Calculated properties

Q: What does rev-vdW-DF2 give for TaF5 adsorbed on the CH3CH(CH2)CH3-precovered Al-terminated Al3Ta(110) surface (3.6 CH3CH(CH2)CH3/nm²) (1.4 nm² cell) (remark: the layer rearranges into a higher form than its reference, and a lower one may exist; an adsorbed state may be short-lived)?
A: The net Bader charge of the adsorbate is -1.83 e, the work function change upon adsorption, ΔΦ is 0.25 eV and the maximum harmonic vibrational wavenumber of the adsorbate is 615 cm-1.

Q: What does LAK on r2SCAN geometries give for a Ga atom (bonded to 4 O; 3.10 Å from the defect) at interstitial H (charge +1; as a hydroxyl; nearest metals Ga at 2.2 Å, In at 2.6 Å, In at 3.0 Å, Ga at 3.1 Å and In at 3.2 Å) in a-InGaO (In:Ga = 3:1) (remark: such values missed their lab check; a learned potential made the glass; the sign means little, as η is near 1)?
A: The ⁷¹Ga QCC (C_Q) is 20.5 MHz.

Q: What does LDA give for Al0.67Sc0.33N in the NaCl (B1) structure containing 4.17% magnesium and 4.17% titanium on the metal sites (stress-free, one quasi-random Al28Sc16Ti2Mg2N48 cell) (remark: the same calculation in r2SCAN+rVV10 missed its lab check)?
A: The energy difference from the wurtzite phase, E − E_wurtzite is -33.3 meV per formula unit.

Task: estimate the PBEsol result for the band of the bend of OH bonded to two Hf (the higher in wavenumber of 2 such; 2 modes per cell) at the reacting site after the step O-H* + MoOCl4 → O-MoOCl3* + HCl on hydroxylated m-HfO2(-111) (2.3 terminal OH and 2.3 μ-OH per nm²) (1.3 nm² cell) (remark: such values missed their lab check in r2SCAN+rVV10; other bonds also changed, which the equation doesn't show; the product may have lower forms).
Answer: intensity-weighted harmonic frequency ΣI_iω_i/ΣI_i 1051 cm-1

Q: What does RPBE//rev-vdW-DF2 give for the reaction MoOCl4* + Al* → MoOCl3* + AlCl* on Mo(321) precovered with 5.4 Al per nm² (1.11 nm² cell) (remark: an adsorbed state may be short-lived; it may split as it lands; only an estimate, as no saddle converged)?
A: The activation energy Ea (reference: reactants adsorbed separately) is 0.41 eV.

Task: estimate the LAK on r2SCAN geometries result for an O atom (bonded to 2 In and 1 Ga; 3.87 Å from the defect) at an O vacancy (charge 0; the missing O was bonded to 2 In and 1 Ga; nearest metals In at 1.9 Å, In at 2.1 Å, Ga at 2.2 Å, In at 3.6 Å and In at 3.6 Å) in a-InGaO (In:Ga = 2:1) (remark: such values missed their lab check; a learned potential made the glass; it may ionize in a larger cell).
Answer: ¹⁷O C_Q 3.39 MHz

Task: estimate the harmonic transition-state theory on r2SCAN+rVV10//rev-vdW-DF2 result for the reaction Si2H6* → 2 SiH3* on Si-terminated tetragonal WSi2(112) precovered with 4.8 CH3 per nm² (1.24 nm² cell) (remark: the same calculation in rev-vdW-DF2 missed its lab check on clean surfaces' barriers; the barrier may be too high, as the path starts above the reactants' lowest state; the layer rearranges into a higher form than its reference, and a lower one may exist).
Answer: log10 of the forward rate constant in s⁻¹ at 200 °C -8.3, log10 of the forward rate constant in s⁻¹ at 300 °C -4.9, log10 of the forward rate constant in s⁻¹ at 400 °C -2.5, log10(k_rev/s⁻¹) at 300 °C, per site at unit coverages -3.7 and log10 of the unblocked reaction probability per gas-surface encounter at 300 °C (no blocking by the layer) -18.2

Q: What does ωB97X-D3(BJ) give for the pre-reaction complex of the gas-phase protolysis W(OH)Cl5 + H2O → W(OH)2Cl4 + HCl (singlet)?
A: The H–Cl separation for the bond created by the reaction is 2.44 Å and the Mayer bond order (MBO) of the H–Cl bond created during the reaction is 0.06.

Task: estimate the PBEsol on HSE06 geometries result for Ni on Zr's site in monoclinic ZrO2 in P21/c (charge +1, spin 1/2, about C1 symmetry, nucleus: Zr with 7 O at 2.03 to 2.47 Å, 2.47 Å from the atom with the most spin) (remark: hardly checked against measurements for such a metal; a lower, rearranged state exists; the isotropic part lacks core polarization).
Answer: axial hyperfine parameter b of ⁹¹Zr (defined by A∥ = a + 2b) 0.24 MHz

Q: What does harmonic transition-state theory on RPBE//rev-vdW-DF2 give for the reaction Ru(CH2CHCHCH2)(PhEt)* → Ru(CH2CHCHCH2)* + PhEt* on Ru(10-15) precovered with 1.2 PhEt per nm² (1.69 nm² cell, PhEt: ethylbenzene) (remark: the barrier may be too high, as the path starts above the reactants' lowest state; the saddle has no imaginary mode on a rigid slab; may be too fast, as any rise to the separated fragments isn't counted)?
A: The log10 of the unblocked reaction probability per gas-surface encounter at 300 °C (no blocking by the layer) is -0.1.

Task: estimate the r2SCAN+rVV10 result for the band of the bend of OH bonded to Si (mixed with the Si-O stretch of OH bonded to Si; motion of the slab's own bonds; 4 modes per cell) on Si(100)-(2×1):H,OH (one of each per dimer, OH at the same end of every dimer in a row) (1.2 nm² cell) (remark: not checked against measurements).
Answer: integrated IR absorption intensity per cell, polarised along the surface normal 66 km/mol

Q: What does ωB97M-V/SMD//B3LYP-D4 give for the reaction in water in which HO2⁻ oxidizes the Ge-H bond of Ge(SiH3)2(OH)-H (a molecular model of SiGe) (3 further explicit waters, etchant at 1 mol/L, one-step oxidation) (remark: this method missed its lab check; probably too high, as this functional overestimates saddles with a long O-O bond)?
A: The electronic energy of the transition state relative to the separated reactants (Ge-O forms, H-O forms, Ge-H breaks, O-O breaks and H transfer) is 60.1 kJ/mol.

Task: estimate the ωB97M-V/SMD//B3LYP-D4 result for the aqueous cleavage of the Si-O bond of SiF3-OSiH3 (a cluster model of SiO2) by HF2⁻ (4 further explicit waters, etchant at 1 mol/L, a second alternative to the lowest path found, associative path) (remark: this method missed its lab check; rough, as a constrained structure stands in for a saddle).
Answer: Gibbs energy of activation at 25 °C taken as the largest increase from the reactants or any preceding minimum 30.1 kJ mol⁻¹

Q: What does HISS give for a V_O defect in the vicinity of the polar-face 4H-SiC/nitrided SiO2 interface (2.1 Å into the amorphous SiO2 from interface 1, the Si face, (0001), of 4H-SiC against nitrided SiO2, total charge +1, reaction: Si-H-Si → Si-Si + H on a nearby anion) (remark: one path at one site in one model; not checked against measurements)?
A: The activation energy of the forward reaction is 2.89 eV, the reverse energy barrier is 1.38 eV and the ΔE_rxn is 1.51 eV.

Task: estimate the r2SCAN + one-dimensional multiphonon theory with HSE06 coupling result for beryllium at an interstitial site neighboring lithium substituting for gallium (Be_i–Li_Ga) in wurtzite gallium nitride in P63mc (net spin 1 μB at charge +1 and 0 μB at charge 0) (remark: it has rearranged away from the named sites; the same atoms are lower as another defect; one charge would lose its carrier to a band; depends on the cell's size; such values missed their lab check badly, and real capture can be far faster).
Answer: σp (direct multiphonon, 300 K, q = 0) 3e-17 cm²

Task: estimate the RPBE on r2SCAN+rVV10 geometries result for a shorted capacitor of wurtzite Al0.67Sc0.33N (0001) between Mo(110) electrodes (8 cation planes thick, ordered alloy with zigzag chains of the rarer cation, bcc Mo strained to fit the film, abrupt single-domain model, with 1 N removed and 1 O added for each outermost cation at its top interface) (remark: not checked against measurements; such voltages were far off in lab checks, mostly with the wrong sign).
Answer: built-in potential Vbi (n-type Schottky barrier at the top electrode minus that at the bottom, at D = 0) -0.19 V